Crystal	Space group	Case	observed	Method	Remark	Result
Cs2CdMgI2Br4	#139	-	-	GGA-PBEsol	doubtful	direction-averaged optical dielectric constant 4.149; direction-averaged n(0) 2.037
Zn5Se2S2Te	#44	-	-	GGA-PBEsol	doubtful	direction-averaged optical dielectric constant 7.300; direction-averaged n(0) 2.702
Ca2As3PN8	P1	-	-	r2SCAN+D4	-	direction-averaged optical dielectric constant 4.567; direction-averaged n(0) 2.137
NaLiMgCl4	#10	-	-	GGA-PBEsol	-	direction-averaged optical dielectric constant 2.719; direction-averaged n(0) 1.649
Rb4HCl3	Cmmm	at 8 GPa	-	r2SCAN+D3(BJ)-ATM	-	direction-averaged optical dielectric constant 2.624; direction-averaged n(0) 1.620
NaScAg2Cl6	#146	ε_biax = +1.5% in the (0001) plane, all other strains zero	-	r2SCAN+D3(BJ)-ATM	-	direction-averaged optical dielectric constant 3.361; direction-averaged n(0) 1.833; extraordinary minus ordinary refractive index -0.045
Ba3B2Ti3O12	#189	-	-	r²SCAN	-	direction-averaged optical dielectric constant 4.589; direction-averaged n(0) 2.142; extraordinary minus ordinary refractive index 0.177
rock-salt MgSe	-	-	electronic permittivity 5.95 (rock-salt), refractive index 2.44 (rock salt, at 589 nm)	PBEsol+D4	-	direction-averaged optical dielectric constant 6.668; direction-averaged n(0) 2.582; extraordinary minus ordinary refractive index 0.000
La2TaNbO8	Cm	-	-	r²SCAN	-	direction-averaged optical dielectric constant 4.854; direction-averaged n(0) 2.203
SrSb2SnO6	#146	-	-	LDA	-	direction-averaged optical dielectric constant 4.281; direction-averaged n(0) 2.069; extraordinary minus ordinary refractive index -0.073
LiRb2TeF	#123	-	-	GGA-PBEsol	doubtful	direction-averaged optical dielectric constant 4.439; direction-averaged n(0) 2.107
Cu2Al2SeSTe2	#5	-	-	r²SCAN	doubtful	direction-averaged optical dielectric constant 7.619; direction-averaged n(0) 2.760
CsIBr2	#194	-	-	LDA	-	direction-averaged optical dielectric constant 2.910; direction-averaged n(0) 1.706; extraordinary minus ordinary refractive index 0.527
K2ThSnSe2S2	#10	-	-	r2SCAN+D3(BJ)-ATM	-	direction-averaged optical dielectric constant 5.680; direction-averaged n(0) 2.383
CaZn7O8	#156	+1.5% biaxial strain parallel to (10-10)	-	GGA-PBEsol	doubtful	direction-averaged optical dielectric constant 4.874; direction-averaged n(0) 2.208
BiSb3O6	#7	-	-	r2SCAN+D3(BJ)	-	direction-averaged optical dielectric constant 4.882; direction-averaged n(0) 2.209